Calculated properties

Within r2SCAN+D3(BJ), YZrN2 in P4/mmm is found to have a D(E) averaged from about 0.2 eV below to about 0.2 eV above E_F of 0.213 states/eV per atom, a mean magnitude of the group velocity on the Fermi surface of 9.055 10⁵ m/s, a direction-averaged ω_p of 6.266 eV, a ħω_p,ab of 6.290 eV, an unscreened plasma frequency along c of 6.216 eV and a ρ_0λ averaged over transport directions of 12.22 10⁻¹⁶ Ω m². Within LAK, Zr2Co in I4/mmm is found to have a D(E) averaged from about 0.2 eV below to about 0.2 eV above E_F of 0.741 states/eV per atom, a mean magnitude of the group velocity on the Fermi surface of 3.356 10⁵ m/s, a spin polarization near the Fermi level of -19.11 % and a largest on-site spin moment of 1.795 μB. Within DFT-HSE06, SrTaIr2Al in I-4m2 is found to have a D(E) averaged from about 0.2 eV below to about 0.2 eV above E_F of 0.530 states/eV per atom. Within WC, RbTcF6 in Fm-3m (biaxial ε_∥ = +3%, (110) plane) (remark: doubtful: the average over energy may be far from the value at the Fermi level itself, and can even change the other way) is found to have a D(E) averaged from about 0.2 eV below to about 0.2 eV above E_F of 2.088 states/eV per atom. TiNbCAs in P63mc was studied in DFT-PBEsol, where its D(E) averaged from about 0.2 eV below to about 0.2 eV above E_F equals 0.247 states/eV per atom, its Hill shear modulus equals 134.8 GPa, its modulus of elasticity (Hill average) equals 331.5 GPa, its C11 equals 340.4 GPa, its C12 equals 116.6 GPa and its C13 equals 143.2 GPa. MgZrIrCo in F-43m (biaxial ε_∥ = -1.5%, (110) plane) was studied in MN15-L, where its D(E) averaged from about 0.2 eV below to about 0.2 eV above E_F equals 0.312 states/eV per atom and its mean magnitude of the group velocity on the Fermi surface equals 3.581 10⁵ m/s. Within DFT-HSE06, ZrNi4Sn in F-43m is found to have a D(E) averaged from about 0.2 eV below to about 0.2 eV above E_F of 0.746 states/eV per atom. Within DFT (LDA), FeTaCSe2 in P3m1 is found to have a D(E) averaged from about 0.2 eV below to about 0.2 eV above E_F of 0.426 states/eV per atom.